First-principles data

HfCp(NMe2)3 adsorbed on bare Ir(111), adsorbed without dissociation, 0.98/nm² by r2SCAN+rVV10 -> shortest N(adsorbate)-Ir(surface) bond length 2.18 Å, largest change in d(Hf–C) from the free to the adsorbed molecule 0.154 Å, largest change in d(Hf–N) from the free to the adsorbed molecule 0.130 Å, largest change in d(C–N) from the free to the adsorbed molecule 0.023 Å